Task: estimate the vdW-DF result for TaVPt6 [Cmmm] (+0.8% biaxial strain in the (001) plane).
Answer: density of states within about 0.2 eV of the Fermi level 0.621 states/eV per atom, spin polarisation near the Fermi level 26.47 % and largest spin moment on one atom 1.175 μB

Task: estimate the HSE06 hybrid DFT result for Zr<sub>2</sub>CS MAX phase ((10-10) plane strained biaxially by +3%, remaining dimensions unchanged).
Answer: density of states within about 0.2 eV of the Fermi level 0.190 states/eV per atom

Task: estimate the GGA-PBEsol result for YPtAuAg [I-4m2, tetragonal].
Answer: density of states within about 0.2 eV of the Fermi level 0.360 states/eV per atom, mean Fermi velocity 5.719 10⁵ m/s, shear modulus (Hill average) 44.24 GPa, Young's modulus (Hill average) 119.7 GPa, elastic constant C11 167.5 GPa and elastic constant C12 108.3 GPa

Task: estimate the HSE06 hybrid DFT result for LiIn<sub>2</sub>BiS<sub>2</sub> [I-4m2, tetragonal].
Answer: density of states within about 0.2 eV of the Fermi level 0.114 states/eV per atom

Task: estimate the SOGGA11 result for Au<sub>2</sub>Ag<sub>2</sub>SnSb [I4mm, tetragonal] (using the Au<sub>2</sub>Cu<sub>2</sub>SnSb cell parameters).
Answer: density of states within about 0.2 eV of the Fermi level 0.312 states/eV per atom

Task: estimate the GGA-PBEsol result for W<sub>2</sub>CoNi [Pmm2, orthorhombic].
Answer: density of states within about 0.2 eV of the Fermi level 0.678 states/eV per atom, mean Fermi velocity 3.966 10⁵ m/s, shear modulus (Hill average) 100.3 GPa, Young's modulus (Hill average) 270.6 GPa, Poisson's ratio (Hill average) 0.349 and longitudinal speed of sound in a polycrystal 5.238 km/s

Task: estimate the r2SCAN+rVV10 result for PtIrSi [P4/nmm, tetragonal].
Answer: density of states within about 0.2 eV of the Fermi level 0.446 states/eV per atom

Task: estimate the LDA+SOC result for WMo<sub>5</sub>Al<sub>2</sub> [P-4m2, tetragonal].
Answer: density of states within about 0.2 eV of the Fermi level 0.453 states/eV per atom

Task: estimate the GGA-PBEsol result for CrB-type NbB (+1.6% biaxial strain parallel to (001)).
Answer: density of states within about 0.2 eV of the Fermi level 0.250 states/eV per atom, mean Fermi velocity 5.841 10⁵ m/s, energy relative to the unstrained cell 10.25 meV/atom and mean in-plane stress, positive in tension 8.847 GPa

Q: What does GGA-PBEsol give for Ru2CuAl [Pmmm] (on the lattice of Pt2CuAl)?
A: The density of states within about 0.2 eV of the Fermi level is 1.430 states/eV per atom and the mean Fermi velocity is 2.934 10⁵ m/s.

Task: estimate the WC result for Sr<sub>2</sub>Ag [I4/mmm, tetragonal] (remark: doubtful).
Answer: density of states within about 0.2 eV of the Fermi level 0.969 states/eV per atom

Task: estimate the r2SCAN meta-GGA result for TiMoNiAu [P4mm, tetragonal].
Answer: density of states within about 0.2 eV of the Fermi level 1.173 states/eV per atom, mean Fermi velocity 1.915 10⁵ m/s, Drude plasma energy (mean over directions) 3.522 eV, Drude plasma energy (in the basal plane) 3.799 eV, Drude plasma energy (along c) 2.892 eV and resistivity times mean free path, ρλ (mean over directions) 9.005 10⁻¹⁶ Ω m²

Q: What does AM05 give for CaRh2B2 [Fddd]?
A: The density of states within about 0.2 eV of the Fermi level is 0.199 states/eV per atom.

Q: What does r2SCAN+SOC give for Mg<sub>2</sub>CuAl [Amm2, orthorhombic]?
A: The density of states within about 0.2 eV of the Fermi level is 0.299 states/eV per atom and the mean Fermi velocity is 9.260 10⁵ m/s.

Q: What does SOGGA give for HfTiZrSn [P4mm, tetragonal] (using the HfTiNbSn cell parameters)?
A: The density of states within about 0.2 eV of the Fermi level is 1.194 states/eV per atom and the mean Fermi velocity is 2.625 10⁵ m/s.

Q: What does vdW-DF-cx give for ScPt2Ga [I4/mmm]?
A: The density of states within about 0.2 eV of the Fermi level is 0.365 states/eV per atom and the mean Fermi velocity is 2.999 10⁵ m/s.

Task: estimate the DFT-LDA result for SrZn<sub>2</sub>AlSi [Imm2, orthorhombic].
Answer: density of states within about 0.2 eV of the Fermi level 0.207 states/eV per atom

Task: estimate the vdW-DF-cx result for NbTiN [P31m] (on the lattice of NbVN).
Answer: density of states within about 0.2 eV of the Fermi level 0.438 states/eV per atom

Q: What does HSE06 hybrid DFT give for SrPAs [Cmcm, orthorhombic] (remark: doubtful)?
A: The density of states within about 0.2 eV of the Fermi level is 0.261 states/eV per atom.

Task: estimate the GGA-PBEsol result for W<sub>2</sub>RuCu [Cmmm, orthorhombic] (using the W<sub>2</sub>RuPt cell parameters).
Answer: density of states within about 0.2 eV of the Fermi level 0.620 states/eV per atom, Drude plasma energy (mean over directions) 5.686 eV and resistivity times mean free path, ρλ (mean over directions) 9.323 10⁻¹⁶ Ω m²

Task: estimate the GGA-PBEsol result for BeCdSn<sub>2</sub>Bi<sub>4</sub> [I-4, tetragonal].
Answer: density of states within about 0.2 eV of the Fermi level 0.116 states/eV per atom

Q: What does vdW-DF3-opt1 give for PtAl7 [Fm-3m] (remark: doubtful)?
A: The density of states within about 0.2 eV of the Fermi level is 0.419 states/eV per atom.

Q: What does WC give for BaWO<sub>3</sub> [Pm-3m, cubic]?
A: The density of states within about 0.2 eV of the Fermi level is 0.331 states/eV per atom.

Q: What does BEEF-vdW give for PdPt5Fe2 [I4/mmm] (remark: not the ground state)?
A: The density of states within about 0.2 eV of the Fermi level is 1.059 states/eV per atom, the spin polarisation near the Fermi level is -42.76 % and the largest spin moment on one atom is 3.269 μB.

Task: estimate the GGA-PBEsol result for Ga<sub>2</sub>AlAs<sub>3</sub> [P-3m1, trigonal] (using the In<sub>2</sub>AlAs<sub>3</sub> cell parameters).
Answer: density of states within about 0.2 eV of the Fermi level 0.585 states/eV per atom, Drude plasma energy (mean over directions) 6.691 eV, Drude plasma energy (in the basal plane) 6.684 eV, Drude plasma energy (along c) 6.705 eV, resistivity times mean free path, ρλ (mean over directions) 9.186 10⁻¹⁶ Ω m² and resistivity times mean free path, ρλ (in the basal plane) 9.149 10⁻¹⁶ Ω m²

Q: What does HSE06 hybrid DFT give for InGa<sub>2</sub>N<sub>2</sub>As [P3m1, trigonal] (+1.2% biaxial strain parallel to (10-10))?
A: The density of states within about 0.2 eV of the Fermi level is 0.067 states/eV per atom, the energy relative to the unstrained cell is 2.598 meV/atom and the mean in-plane stress, positive in tension is 2.334 GPa.

Task: estimate the GGA-PBEsol result for Ti<sub>2</sub>ZnGa [I4/mmm, tetragonal].
Answer: density of states within about 0.2 eV of the Fermi level 0.882 states/eV per atom, mean Fermi velocity 3.122 10⁵ m/s, shear modulus (Hill average) 59.31 GPa, Young's modulus (Hill average) 154.0 GPa, elastic constant C11 189.3 GPa and elastic constant C12 76.87 GPa

Task: estimate the GGA-PBEsol result for SrPd<sub>2</sub>SnP [I4mm, tetragonal].
Answer: density of states within about 0.2 eV of the Fermi level 0.448 states/eV per atom

Q: What does GGA-PBEsol give for Lu<sub>2</sub>SnSe [R-3m, rhombohedral] (using the La<sub>2</sub>SnSe cell parameters)?
A: The density of states within about 0.2 eV of the Fermi level is 0.225 states/eV per atom, the mean Fermi velocity is 4.465 10⁵ m/s, the Drude plasma energy (mean over directions) is 1.909 eV, the Drude plasma energy (in the basal plane) is 2.022 eV, the Drude plasma energy (along c) is 1.662 eV and the resistivity times mean free path, ρλ (mean over directions) is 67.95 10⁻¹⁶ Ω m².

Task: estimate the DFT-LDA result for LaCuSb [P63mc] (on the lattice of LaPtSb).
Answer: density of states within about 0.2 eV of the Fermi level 0.852 states/eV per atom

Task: estimate the GGA-PBEsol result for YInSc<sub>2</sub>Te<sub>2</sub> [P4mm, tetragonal] (+1.6% biaxial strain parallel to (001)).
Answer: density of states within about 0.2 eV of the Fermi level 0.944 states/eV per atom, energy relative to the unstrained cell 2.663 meV/atom and mean in-plane stress, positive in tension 1.232 GPa

Q: What does HSE03 give for Mo6PtRh [Pm-3] (remark: doubtful)?
A: The density of states within about 0.2 eV of the Fermi level is 0.797 states/eV per atom.